First-principles data

RPBE at r2SCAN's lattice run on zinc-blende GaSb (F-43m), Si on Sb's site next to interstitial H, charge 0, C3v symmetry finished: H–Si bond length at the defect (64-site supercell, single k-point) = 1.559 Å